{"compound": "MgAs2O6", "space_group": "P-31m", "method": "MACE-MPA-0 (machine-learned potential)", "shear modulus (Hill average) [GPa]": 74.13, "Young's modulus (Hill average) [GPa]": 186.9, "elastic constant C11 [GPa]": 327.1, "elastic constant C12 [GPa]": 126.7, "elastic constant C13 [GPa]": 49.12, "elastic constant C33 [GPa]": 164.7}